compound  symmetry  system  theory  remark  result
Ti10Ga3As3  P-62m  V substituting for Ti (next to 2 As, 3 Ga and 10 Ti), 1 in 20  r2SCAN+rVV10  -  mean density of states in a window of roughly ±0.4 eV centred on EF 0.677 states/eV per atom; spin polarization near the Fermi level 4.81 %; largest atomic spin magnetic moment 1.508 μB
CrHfCN  Cm, no. 8  neutral missing chromium atom (v_Cr), 32 atoms per supercell  r²SCAN  doubtful: the moment doesn't fit the electron count, so bands are partly filled on this k-mesh  net magnetic moment of the simulation cell (spin only) 2.509 μB; largest atomic spin magnetic moment 2.378 μB
In₄AlP₄As  Imm2, no. 44  cadmium-for-indium substitution (Cd_In) (site 3 of 4), 1 in every 12 substituted  LDA  doubtful: it includes the strain energy of another functional's geometry  energy of substitution 1.0 eV
(001)-oriented Ag₂SO₃ surface  P2₁/c, no. 14  4.7 Å thick film  r2SCAN+D4  -  electron affinity (EA) 3.4 eV